DFT results

According to r²SCAN+rVV10, a C atom (in C2H4O; bonded to H, O and C, and to C of the surface) of reacted MeCHO (turned into C3H7O (with CH3 from the slab, on Si)) on SiO2(101) (α-cristobalite, OSiMe3: 2.4 nm⁻², OH: 2.4 nm⁻²) (surface concentration Γ = 0.61 nm⁻²) (remark: one of several forms of this termination; other products may be lower) has a C–H bond length of 1.10 angstrom, a C–O bond length of 1.44 angstrom, a C–C bond length of 1.52 angstrom, a C–C bond length to the surface of 1.51 angstrom and a perpendicular height above the outermost heavy atom of the adsorbate-free substrate of 0.1 angstrom.